PBEsol+SOC predicts that Al2CoFe4 (R-3m) has a magnetic moment per atom of 1.07 μB per atom.
DFT-PBEsol gives CuZn8 (I4/mmm) an atomic volume of 13.6 Å3/atom.